Calculated properties

crystal & space group & system & theory & remark & substitution energy [eV] \\
\hline
rhombohedral Cd$_{2}$Hg$_{2}$SeTe$_{3}$ & R3m, no. 160 & In$_{Hg}$ (next to 4 Te), sublattice concentration 1/8 & r2SCAN+D4 & doubtful: it includes the strain energy of another functional's geometry & -0.29 \\
rhombohedral SnGeSi$_{3}$ & R3m, no. 160 & Al$_{Si}$ (site 2 of 6), sublattice concentration 1/18 & rev-vdW-DF2 & doubtful: it includes the strain energy of another functional's geometry & 0.07 \\
orthorhombic CdHg$_{4}$Te$_{5}$ & F222, no. 22 & Bi$_{Hg}$ (site 1 of 2), sublattice concentration 1/12 & r2SCAN & - & 1.22 \\
tetragonal HfZrGeTiO$_{8}$ & I-4, no. 82 & Bi$_{Hf}$, sublattice concentration 1/4 & r2SCAN & doubtful: it includes the strain energy of another functional's geometry & 8.99 \\
tetragonal Li$_{6}$CoCl$_{8}$ & I4/mmm, no. 139 & Mg$_{Li}$, sublattice concentration 1/12 & PET-OMat-S (machine-learned potential) & - & -0.07 \\
hexagonal MoN (molybdenum mononitride) & P6$_{3}$/mmc, no. 194 & W$_{Mo}$ (site 1 of 2), sublattice concentration 1/16 & LDA & - & 0.21 \\
tetragonal HfZrGe$_{2}$O$_{8}$ & I-4m2, no. 119 & Al$_{Ge}$ (site 1 of 2), sublattice concentration 1/6 & PBEsol & - & -0.66 \\
hexagonal WMo$_{3}$N$_{4}$ & P-6m2, no. 187 & P$_{N}$ (next to 3 Mo and 3 W), sublattice concentration 1/16 & PBEsol & - & 2.18 \\
rhombohedral NaLiNb$_{2}$O$_{6}$ & R3, no. 146 & Mg$_{Li}$, sublattice concentration 1/4 & MACE-MPA-0 (machine-learned potential) & - & -1.36 \\
tetragonal Pb$_{3}$SSe$_{2}$ & I4/mmm, no. 139 & P$_{Se}$, sublattice concentration 1/10 & r2SCAN & - & 2.03 \\
trigonal Ga$_{3}$Al$_{3}$N$_{5}$P & P3m1, no. 156 & Si$_{Ga}$ (site 2 of 3), sublattice concentration 1/9 & PET-OMat-S (machine-learned potential) & - & 0.31 \\
hcp cobalt metal & P6$_{3}$/mmc, no. 194 & Pd$_{Co}$, sublattice concentration 1/36 & PBEsol & - & 0.41 \\
calcite-type gallium orthoborate & - & Ge$_{B}$, sublattice concentration 1/8 & r2SCAN & - & 5.72 \\
trigonal SnSi$_{5}$C$_{6}$ & P3m1, no. 156 & B$_{C}$ (site 2 of 6), sublattice concentration 1/24 & r2SCAN & - & 2.01 \\
Hf2Zr2CN3 & R3m & Sc substituting for Zr (next to 3 C and 3 N), 1 in 8 & PBEsol & - & -0.04 \\
trigonal Co$_{2}$Cu & P-3m1, no. 164 & Ni$_{Co}$, sublattice concentration 1/18 & r2SCAN & doubtful: it includes the strain energy of another functional's geometry & -0.05 \\